the (0 1 0) Sc3Ge4 surface (Cmcm) was studied in r²SCAN, where its r²SCAN adsorption energy E_ads of molecularly adsorbed NH3 equals -1.19 eV.
Within r²SCAN, the (001) surface of PrMg6Si2 (P4/mmm) is found to have a r²SCAN adsorption energy E_ads of molecularly adsorbed NH3 of -0.68 eV.
Within r²SCAN, the (0001) surface of Hf2ZrC2 (R-3m) is found to have a r²SCAN adsorption energy E_ads of molecularly adsorbed NH3 of -0.97 eV.
the (0001) Sc5Ge3 surface (P6_3/mcm) was studied in r²SCAN, where its r²SCAN adsorption energy E_ads of molecularly adsorbed NH3 equals -1.18 eV.
Within r²SCAN, the (1 1 0) B2 ZrZn surface is found to have a r²SCAN adsorption energy E_ads of molecularly adsorbed NH3 of -1.14 eV.
Within r²SCAN, the (1 1 0) Heusler Fe2MnGe surface is found to have a r²SCAN adsorption energy E_ads of molecularly adsorbed NH3 of -0.92 eV.
the (0 0 1) La2O surface (P4/mmm) was studied in r²SCAN, where its r²SCAN adsorption energy E_ads of molecularly adsorbed NH3 equals -0.68 eV.
the (1 0 1) CaMgGe surface (Pnma) was studied in r²SCAN, where its r²SCAN adsorption energy E_ads of molecularly adsorbed NH3 equals -0.90 eV.
Within r²SCAN, the (0 0 1) Y3Ga9Al2 surface (Immm) is found to have a r²SCAN adsorption energy E_ads of molecularly adsorbed NH3 of -1.08 eV.
the (1 0 3) ZrNi2Si2 surface (I4/mmm) was studied in r²SCAN, where its r²SCAN adsorption energy E_ads of molecularly adsorbed NH3 equals -1.12 eV.
the (0 0 1) Sr6Cd5 surface (I4/mmm) was studied in r²SCAN, where its r²SCAN adsorption energy E_ads of molecularly adsorbed NH3 equals -0.62 eV.
Within r²SCAN, the (001) surface of Sb17S27 (P1) is found to have a r²SCAN adsorption energy E_ads of molecularly adsorbed NH3 of -0.44 eV.
Within r²SCAN, the (1 1 0) FeNiAs4 surface (P2/m) is found to have a r²SCAN adsorption energy E_ads of molecularly adsorbed NH3 of -0.78 eV.
Within r²SCAN, the (10-10) Ba2MgSn6 surface (P-3m1) is found to have a r²SCAN adsorption energy E_ads of molecularly adsorbed NH3 of -0.67 eV.
The (101) surface of ErCoGa (Pnma) was studied in r²SCAN, where its r²SCAN adsorption energy E_ads of molecularly adsorbed NH3 equals -1.06 eV.
Within r²SCAN, the (0001) surface of MnNb3S6 (P6322) is found to have a r²SCAN adsorption energy E_ads of molecularly adsorbed NH3 of -1.40 eV.
the (1 0 0) anticotunnite Mg2Si surface was studied in r²SCAN, where its r²SCAN adsorption energy E_ads of molecularly adsorbed NH3 equals -0.93 eV.
the (1 3 1) LaAu4Ge2 surface (Cmmm) was studied in r²SCAN, where its r²SCAN adsorption energy E_ads of molecularly adsorbed NH3 equals -1.05 eV.
Within r²SCAN, the (1 0 -1) Zr4Co2In5 surface (P2/m) is found to have a r²SCAN adsorption energy E_ads of molecularly adsorbed NH3 of -0.76 eV.
Within r²SCAN, the (1 1 0) L21 MgNi2Sb surface is found to have a r²SCAN adsorption energy E_ads of molecularly adsorbed NH3 of -1.01 eV.
the (1 0 2) LaZn4Ga3 surface (P4/mmm) was studied in r²SCAN, where its r²SCAN adsorption energy E_ads of molecularly adsorbed NH3 equals -0.88 eV.
Within r²SCAN, the (010) surface of SrCa2Ag (Cmcm) is found to have a r²SCAN adsorption energy E_ads of molecularly adsorbed NH3 of -0.74 eV.
the (0 1 0) Dy3Sb2Te surface (Immm) was studied in r²SCAN, where its r²SCAN adsorption energy E_ads of molecularly adsorbed NH3 equals -1.10 eV.
Within r²SCAN, the (0 1 1) Hf3Mn2Ga6 surface (Pmmn) is found to have a r²SCAN adsorption energy E_ads of molecularly adsorbed NH3 of -1.35 eV.